Calculated properties

Interstitial Si in tetragonal AlTiN2 in No. 141 (an ordered alloy) was studied in r²SCAN (remark: not checked against measurements; a lower, disordered structure isn't counted), where its solution energy (against bulk Si) equals 9.53 eV.
Within r²SCAN, interstitial C in cubic scandium trialuminide (Al3Sc) in No. 221 (most stable site, C next to 4 Al and 2 Sc, C taken from diamond) (remark: not checked against measurements) is found to have a solution energy (without zero-point energy) of 0.94 eV.
Within RPBE on r2SCAN geometries, W-site Ru in tetragonal tungsten silicide (WSi2) in No. 139 (remark: not checked against measurements; may not be converged with the cell's size) is found to have a solution energy (against bulk Ru and bulk W) of 0.37 eV.
Within r2SCAN+rVV10 on r2SCAN geometries, an extra Cu atom in organosilicate glass (SiCOH) with one methyl group to three Si (charge 0, mean over cells' lowest sites) (remark: not checked against measurements; the glass is a bond-switching model) is found to have a solution energy (against bulk Cu) of 3.49 eV and a solution energy (against a free Cu atom) of -0.65 eV.
N-site Co in tetragonal dimolybdenum nitride (Mo2N) in No. 141 was studied in PBEsol on r2SCAN geometries (remark: not checked against measurements; the host's order may not be its lowest; the perfect host can distort, which makes this less sure), where its solution energy (against bulk Co and N2) equals 4.22 eV.
Within r2SCAN on rescaled RPBE geometries, interstitial O in cubic nickel (Ni) in No. 225 (ferromagnetic, most stable site, O next to 6 Ni, O taken from H2O with release of H2) (remark: the same calculation in RPBE missed its lab check on heats of solution; this functional tends to overestimate metals' moments) is found to have a solution energy (without zero-point energy) of 3.14 eV and a solution energy (with zero-point energy from RPBE) of 2.91 eV.
amorphous Ti37Al27C36 with one added Ag atom (relaxed from the largest voids, mean over sites) was studied in r²SCAN (remark: not checked against measurements; a learned potential made the glass; the glass settled further at some sites), where its solution energy (against bulk Ag) equals 0.85 eV.
Within rev-vdW-DF2 on r2SCAN+rVV10 geometries, one Ne atom in low-density a-SiO2 (at one cell's lowest site, centred 3 Å from the nearest atom of the undisturbed glass, closest contact Ne to O 3.01 Å) (remark: not checked against measurements; the glass is a bond-switching model) is found to have a solution energy (from the free gas, negative if bound) of -0.09 eV.
W on Ta's site in Ta2C in P-3m1 was studied in RPBE on r2SCAN geometries (remark: not checked against measurements), where its solution energy (against bulk W and bulk Ta) equals 0.82 eV.
Within r²SCAN, interstitial Cl in hexagonal elemental ruthenium (Ru) in No. 194 (most stable site, Cl next to 6 Ru, Cl taken from Cl2 gas) (remark: not checked against measurements; the small cell strains the interstitial, raising its energy) is found to have a solution energy (without zero-point energy) of 6.80 eV and a solution energy (with zero-point energy) of 6.86 eV.
an extra Mo atom in amorphous Ti35Al15N50 (relaxed from the largest voids, mean over sites) was studied in r²SCAN (remark: not checked against measurements; a learned potential made the glass), where its solution energy (against bulk Mo) equals 1.43 eV.
Within r2SCAN on r2SCAN+rVV10 geometries, one H2 molecule in phosphosilicate glass with one P to eight Si (modelled as Si32P4O74) (at one cell's lowest site, centred 2.94 Å from the nearest atom of the undisturbed glass, closest contact H to O 2.75 Å) (remark: not checked against measurements; the glass is a bond-switching model) is found to have a solution energy (from the free gas, negative if bound) of -0.05 eV.